We ran DFT (r2SCAN) on Rh3Sn in I4/mmm and found that its second-order elastic constant C11 is 306 GPa, its second-order elastic constant C12 is 171 GPa, its second-order elastic constant C13 is 183 GPa, its second-order elastic constant C33 is 314 GPa, its second-order elastic constant C44 is 112 GPa and its second-order elastic constant C66 is 89.6 GPa.